First-principles data

Task: estimate the r2SCAN+rVV10 result for strontium fluorosilicate (SrSiF6) (#166).
Answer: magnetization M 0.00 μ_B/atom

Q: What does HSE06 hybrid DFT give for bismuth orthotantalate (BiTaO4) (#52)?
A: The magnetization M is 0.00 μ_B/atom.

Q: What does r2SCAN meta-GGA give for KBaPd3Au (R3m)?
A: The magnetization M is 0.00 μ_B/atom.

Task: estimate the r2SCAN meta-GGA result for TiSb12O20 (#197).
Answer: magnetization M 0.00 μ_B/atom